Simulation summary

| Formula | System | Method | Remark | Cl 2p3/2 BE (vs. E_vac of the adsorbate-free surface, one-point calibration to experiment) [eV] |
|---|---|---|---|---|
| amorphous HfO2 with 6.7 OH groups/nm² | Cl atom (in CH3Cl2Si; bonded to Si; one of 2 alike) of reacted SiMeCl3 (split into CH3Cl2Si (on O) and Cl (on Hf)), coverage 0.84 per nm² | HSE06 ΔSCF on r2SCAN+rVV10 geometries | its lab check passed, but had no case like this; one small patch, and a learned potential made the glass; other products may be lower | 204.88 |